Simulation summary

[r2SCAN molecular dynamics] mixed H/F-terminated Si(111) obtained by exchanging 7.8 H per nm² for F on the fully H-capped top Si atoms, one impact of a neutral 50 eV Ar atom, 0° incidence (along the normal), aimed 0.1 Å from the top Si atom, passing an F 1.6 Å above the top at 0.10 Å and an Si at the top at 0.10 Å, slab temperature 0 K, depths from the uppermost host atom, positive into the slab (remark: one trajectory, not a mean): kinetic energy of the slab (at 283 fs) = 4.93 eV, kinetic energy of the slab (at 492.8 fs) = 3.21 eV
[r2SCAN molecular dynamics] surface-fluorinated monoclinic HfO2(-111) (F areal density 18.3 nm⁻²), one impact of a neutral 50 eV Xe atom, incidence ⊥ surface, F 1.14 Å off the incident axis at height 1.0 Å, Hf 1.30 Å off it at depth 0.5 Å, slab T = 0 K, depth from the top host atom (+ below, − above) (remark: one trajectory, not a mean): kinetic energy of the slab (at 49.6 fs) = 13.37 eV, kinetic energy of the slab (at 53.7 fs) = 16.88 eV, kinetic energy of the slab (at 113.8 fs) = 18.82 eV, kinetic energy of the slab (at 221.5 fs) = 14.36 eV, kinetic energy of the slab (at 310.7 fs) = 14.25 eV, kinetic energy of the slab (at 370.5 fs) = 14.46 eV
[r2SCAN molecular dynamics] clean (111) surface of copper, one impact of a neutral 50 eV Ar atom, approach at 55° from perpendicular, extrapolated incoming path passing two first-layer Cu atoms at 1.03 and 1.82 Å, target temperature 0 K, depth increasing inward from the highest host atom (remark: one trajectory, not a mean): kinetic energy of the slab (at 100.5 fs) = 4.97 eV, kinetic energy of the slab (at 146.4 fs) = 3.36 eV, kinetic energy of the slab (at 188.2 fs) = 3.41 eV
[r2SCAN molecular dynamics] O/Mo(110) (2×1), θ = 0.5 ML, threefold-hollow adsorption, one impact of a neutral 50 eV Ar atom, incident along the normal, on a line that passes 0.97 Å from Mo 0.1 Å below the top and 1.70 Å from Mo at the top, slab at 0 K, depths below the host's highest atom, negative above it (remark: one trajectory, not a mean): kinetic energy of the slab (at 23 fs) = 5.72 eV, kinetic energy of the slab (at 32.4 fs) = 23.71 eV, kinetic energy of the slab (at 60 fs) = 22.18 eV, kinetic energy of the slab (at 73.2 fs) = 21.52 eV, kinetic energy of the slab (at 86.1 fs) = 17.72 eV, kinetic energy of the slab (at 111.7 fs) = 10.61 eV
[r2SCAN molecular dynamics] clean amorphous Al2O3 surface, one impact of a neutral 35 eV Ar atom, normal impact, 0.1 Å off the highest Al site, straight-line path 0.10 Å from an Al 0.5 Å beneath the top and 1.69 Å from an O at the top, slab temperature 0 K, depth zero at the host's top atom, positive beneath and negative above it (remark: one trajectory, not a mean; a learned potential made the glass): kinetic energy of the slab (at 1 fs) = 0.00 eV, kinetic energy of the slab (at 6 fs) = 0.00 eV, kinetic energy of the slab (at 11 fs) = 0.00 eV, kinetic energy of the slab (at 16 fs) = 0.06 eV, kinetic energy of the slab (at 22.3 fs) = 7.04 eV, kinetic energy of the slab (at 46.6 fs) = 16.80 eV
[r2SCAN molecular dynamics] one-layer-thick 2D WSe2, one impact of a neutral 25 eV Xe atom, perpendicular impact aimed 0.51 Å off the topmost Se and 1.48 Å off W 1.7 Å under the top, slab held at 0 K, depths counted downward from the highest host atom, negative above it (remark: one trajectory, not a mean): kinetic energy of the slab (at 75.3 fs) = 8.49 eV, kinetic energy of the slab (at 119.7 fs) = 11.16 eV, kinetic energy of the slab (at 161.7 fs) = 7.86 eV, kinetic energy of the slab (at 203.7 fs) = 7.72 eV, kinetic energy of the slab (at 239.7 fs) = 6.14 eV, kinetic energy of the slab (at 281.7 fs) = 7.17 eV
[r2SCAN molecular dynamics] (2×1)-reconstructed germanium (100) surface with one chlorine atom bonded to each dimer atom, one impact of a neutral 50 eV Ar atom, 0° incidence, aimed 0.1 Å from the midpoint of the widest opening between the uppermost atoms, line of flight 0.09 Å from a Ge atom lying 2.6 Å beneath the top and 1.91 Å from another Ge atom lying 4.0 Å beneath the top, T_slab = 0 K, depths below the topmost host atom (negative above) (remark: one trajectory, not a mean): kinetic energy of the slab (at 0.8 fs) = 0.00 eV, kinetic energy of the slab (at 5 fs) = 0.00 eV, kinetic energy of the slab (at 9.2 fs) = 0.00 eV, kinetic energy of the slab (at 13.4 fs) = 0.01 eV, kinetic energy of the slab (at 17.6 fs) = 0.04 eV, kinetic energy of the slab (at 21.9 fs) = 0.07 eV
[r2SCAN molecular dynamics] rearranged amorphous Si3N4 with NH2 and NH groups, one impact of a neutral 35 eV Ar atom, normal incidence, aimed 0.1 Å from the highest Si atom, on a line passing 0.60 Å from H 0.7 Å above the top and 0.66 Å from N at the top, slab at 0 K, depth measured below the host's highest atom, negative above it (remark: the total energy wasn't well conserved; one trajectory, not a mean; a learned potential made the glass): kinetic energy of the slab (at 30.4 fs) = 18.90 eV, kinetic energy of the slab (at 40.7 fs) = 12.16 eV, kinetic energy of the slab (at 63.2 fs) = 9.46 eV, kinetic energy of the slab (at 101.8 fs) = 11.05 eV, kinetic energy of the slab (at 171.1 fs) = 12.80 eV, kinetic energy of the slab (at 200.7 fs) = 11.36 eV
[r2SCAN molecular dynamics] α-cristobalite SiO2(101) with 2.4 OSiMe3 and 2.4 OH per nm², one impact of a neutral 25 eV Ar atom, incident along the normal, aimed at a point 0.1 Å from the highest Si atom, on a line that passes 0.87 Å from H 2.2 Å above the top and 1.28 Å from C 1.2 Å above the top, slab at 0 K, depths below the host's highest atom, negative above it (remark: the total energy wasn't well conserved; one trajectory, not a mean): kinetic energy of the slab (at 1.2 fs) = 0.00 eV, kinetic energy of the slab (at 7.1 fs) = 0.00 eV, kinetic energy of the slab (at 13 fs) = 0.03 eV, kinetic energy of the slab (at 19 fs) = 0.61 eV, kinetic energy of the slab (at 26 fs) = 3.89 eV, kinetic energy of the slab (at 33.1 fs) = 5.70 eV
[r2SCAN molecular dynamics] (100) face of Si0.5Ge0.5 with a dimer reconstruction of 2×1 periodicity and one chemisorbed chlorine per dimer atom, one impact of a neutral 50 eV Ar atom, normal-incidence trajectory aimed 0.1 Å off the highest atom (Cl), 0.10 Å from Cl at height 2.0 Å above the top and 0.75 Å from top-level Ge, slab at 0 K, depths from the highest host atom, positive downward (remark: one trajectory, not a mean): kinetic energy of the slab (at 603 fs) = 7.68 eV
[r2SCAN molecular dynamics] self-standing graphene sheet, one impact of a neutral 5 eV Cl atom, incident at 90° to the surface plane, undeflected path 1.10 Å from one C and 1.11 Å from a second, both in the topmost layer, target temperature 0 K, depth increasing inward from the highest host atom (remark: one trajectory, not a mean): kinetic energy of the slab (at 122.1 fs) = 2.46 eV